Calculated properties

| formula | symmetry | system | method | remark | result |
|---|---|---|---|---|---|
| tetragonal Ag1 Pt6 Zr1 | P4/mmm | +2.4% biaxial strain in the (001) plane | EAM (force field) | - | E(ε) − E(0) 4.426 meV per atom; average of the two in-plane principal stresses (tension taken as positive) 1.600 GPa |
| C2H6Hg | P21/c | +2.25% shear strain between [001] and [010] | r2SCAN+D3(BJ) | - | E(ε) − E(0) 0.104 meV per atom; tangential stress 0.143 GPa |
| 4H-Ag | P63/mmc | -2% uniaxial strain along [0001] | DFT (r2SCAN) | doubtful: the k-mesh, or the interpolation on it, may be too coarse | E(ε) − E(0) 2.847 meV per atom; uniaxial tensile stress (negative in compression) -2.383 GPa |
| tetragonal Fe2 Mn1 Ni5 | I4/mmm | -3% biaxial strain in the (001) plane, other dimensions held | DFT (PBEsol) | doubtful | E(ε) − E(0) 28.52 meV per atom |
| trigonal ordered WSSe$_{0.5}$Te$_{0.5}$ | P3m1 | -1% biaxial strain in the (0001) plane | rev-vdW-DF2 | - | E(ε) − E(0) 3.179 meV per atom; average of the two in-plane principal stresses (tension taken as positive) -2.461 GPa |
| pre-perovskite PbTiO3 | I4/m | -2.4% uniaxial strain along [001] | DFT (PBEsol) | - | E(ε) − E(0) 4.198 meV per atom; uniaxial tensile stress (negative in compression) -3.754 GPa |
| corundum-type Ga$_2$O$_3$ | - | +2.4% biaxial strain in the (10-10) plane | GFN1-xTB (tight binding) | - | E(ε) − E(0) 4.593 meV per atom; average of the two in-plane principal stresses (tension taken as positive) 2.368 GPa |
| tetragonal Fe1 Ga5 Ta1 | P4/mmm | -2.25% biaxial strain in the (001) plane | DFT (r2SCAN) | - | E(ε) − E(0) 9.738 meV per atom; average of the two in-plane principal stresses (tension taken as positive) -4.853 GPa |